Computed values

With r2SCAN-D4//ωB97X-D3(BJ), we obtain for the removal of C₂H₄ from gaseous YCl₃(C₂H₄) to leave YCl₃ (remark: not checked against measurements) a BDE(0 K) of 0.81 eV.

Calculations on the dissociation of SeBr(NH₂) into Se(NH₂) and Br in the gas phase with PBE0-D3(BJ)//ωB97X-D3(BJ) (remark: not checked against measurements) yield a BDE(0 K) of 2.16 eV.

With r2SCAN-D4//ωB97X-D3(BJ), we obtain for the dissociation of IrOCl₃ into IrOCl₂ and Cl in the gas phase (remark: not checked against measurements) a BDE(0 K) of 2.25 eV.

Calculations on the gas-phase dissociation TaF3(OH) → TaF2(OH) + F with B2GP-PLYP-D3(BJ)//ωB97X-D3(BJ) (remark: not checked against measurements) yield a BDE(0 K) of 5.71 eV.

With PBE0-D3(BJ)//ωB97X-D3(BJ), we obtain for the gas-phase dissociation C2H5Br → CH2Br + CH3 (parent molecule: bromoethane) (remark: not checked against measurements) a BDE(0 K) of 3.73 eV.

Calculations on the removal of OH from gaseous TiO(OH) to leave TiO with CCSD(T)//ωB97X-D3(BJ) (remark: not checked against measurements; some of this molecule's thresholds have a large triples correction) yield a BDE(0 K) of 4.69 eV.

Calculations on the gas-phase dissociation AlMe3(AsH3) → AlMe2(AsH3) + CH3 with CCSD(T)//ωB97X-D3(BJ) (remark: not checked against measurements) yield a BDE(0 K) of 3.56 eV.

Calculations on the removal of OH from gaseous Sb(OH)₂ to leave Sb(OH) with ωB97M-V//ωB97X-D3(BJ) (remark: not checked against measurements) yield a BDE(0 K) of 3.40 eV.

With CCSD(T)//ωB97X-D3(BJ), we obtain for the dissociation of RhOI into RhO and I in the gas phase (remark: not checked against measurements; some of this molecule's thresholds have a large triples correction) a BDE(0 K) of 2.32 eV.

Calculations on the gas-phase dissociation H3PO3 → HOPHO + OH (parent molecule: phosphonic acid) with r2SCAN-D4//ωB97X-D3(BJ) (remark: not checked against measurements) yield a BDE(0 K) of 4.81 eV.

With r2SCAN-D4//ωB97X-D3(BJ), we obtain for the dissociation of OsOCl₄ into OsOCl₃ and Cl in the gas phase (remark: not checked against measurements) a BDE(0 K) of 2.49 eV.

Calculations on the gas-phase dissociation ZrMeF → ZrMe + F with r2SCAN-D4//ωB97X-D3(BJ) (remark: not checked against measurements; a ground state's spin is unsure) yield a BDE(0 K) of 6.81 eV.

With PBE0-D3(BJ)//ωB97X-D3(BJ), we obtain for the gas-phase dissociation BBr3(PMe3) → BBr2(PMe3) + Br (remark: not checked against measurements) a BDE(0 K) of 3.85 eV.

With B2GP-PLYP-D3(BJ)//ωB97X-D3(BJ), we obtain for the gas-phase dissociation AlMe2(NHtBu) → AlMe(NHtBu) + CH3 (remark: not checked against measurements) a BDE(0 K) of 3.47 eV.

With PBE0-D3(BJ)//ωB97X-D3(BJ), we obtain for the gas-phase dissociation YO(OH) → Y(OH) + O (remark: not checked against measurements) a BDE(0 K) of 6.15 eV.

With ωB97M-V//ωB97X-D3(BJ), we obtain for the removal of CH₃ from gaseous NiPr₂ to leave CH₃CHNCH(CH₃)₂ (parent molecule: diisopropylaminyl radical) (remark: not checked against measurements) a BDE(0 K) of 0.79 eV.

Calculations on the dissociation of AlOBr into AlBr and O in the gas phase with PBE0-D3(BJ)//ωB97X-D3(BJ) (remark: not checked against measurements) yield a BDE(0 K) of 4.18 eV.

With CCSD(T)//ωB97X-D3(BJ), we obtain for the removal of OH from gaseous Nb(OH)₂ to leave Nb(OH) (remark: not checked against measurements) a BDE(0 K) of 5.69 eV.

With ωB97M-V//ωB97X-D3(BJ), we obtain for the unimolecular gas-phase decomposition of B(PH₃) to B + PH₃ (remark: not checked against measurements; a ground state's spin is unsure) a BDE(0 K) of 0.38 eV.

Calculations on the gas-phase dissociation HfCl4(SMe2) → HfCl3(SMe2) + Cl with r2SCAN-D4//ωB97X-D3(BJ) (remark: not checked against measurements) yield a BDE(0 K) of 5.10 eV.

With ωB97M-V//ωB97X-D3(BJ), we obtain for the dissociation of TiCl₂Br₂ into TiCl₂Br and Br in the gas phase (remark: not checked against measurements; unsure, as CCSD(T) disagrees) a BDE(0 K) of 2.84 eV.

Calculations on the gas-phase dissociation SnMe2Et → SnMeEt + CH3 with ωB97M-V//ωB97X-D3(BJ) (remark: not checked against measurements) yield a BDE(0 K) of 1.68 eV.

With CCSD(T)//ωB97X-D3(BJ), we obtain for the dissociation of SiF₂(NH₃) into SiF(NH₃) and F in the gas phase (remark: not checked against measurements) a BDE(0 K) of 6.51 eV.

With r2SCAN-D4//ωB97X-D3(BJ), we obtain for the dissociation of CF₃COF into CF₂CFO and F in the gas phase (parent molecule: trifluoroacetyl fluoride) (remark: not checked against measurements) a BDE(0 K) of 4.72 eV.

With PBE0-D3(BJ)//ωB97X-D3(BJ), we obtain for the dissociation of VO(NH₂)₃ into V(NH₂)₃ and O in the gas phase (remark: not checked against measurements) a BDE(0 K) of 5.99 eV.

With ωB97M-V//ωB97X-D3(BJ), we obtain for the gas-phase dissociation GeCl3(NCO) → GeCl2(NCO) + Cl (remark: not checked against measurements) a BDE(0 K) of 3.85 eV.

With PBE0-D3(BJ)//ωB97X-D3(BJ), we obtain for the removal of CO from gaseous Fe(CO)₂(NO)₂ to leave Fe(CO)(NO)₂ (remark: not checked against measurements) a BDE(0 K) of 1.12 eV.

Calculations on the removal of PF₃ from gaseous Mo(PF₃)₄ to leave Mo(PF₃)₃ with B2GP-PLYP-D3(BJ)//ωB97X-D3(BJ) (remark: not checked against measurements) yield a BDE(0 K) of 1.63 eV.

Calculations on the gas-phase dissociation MeSO3H → CH3SO2 + OH (parent molecule: methanesulfonic acid) with ωB97M-V//ωB97X-D3(BJ) (remark: not checked against measurements) yield a BDE(0 K) of 3.75 eV.

With ωB97M-V//ωB97X-D3(BJ), we obtain for the gas-phase dissociation ZrFCl → ZrF + Cl (remark: not checked against measurements; a ground state's spin is unsure) a BDE(0 K) of 5.11 eV.

With ωB97M-V//ωB97X-D3(BJ), we obtain for the gas-phase dissociation NHEt → NEt + H (parent molecule: ethylaminyl radical) (remark: not checked against measurements) a BDE(0 K) of 3.63 eV.

With r2SCAN-D4//ωB97X-D3(BJ), we obtain for the removal of CF₃ from gaseous Zr(CF₃)Cl₃ to leave ZrCl₃ (remark: not checked against measurements) a BDE(0 K) of 2.66 eV.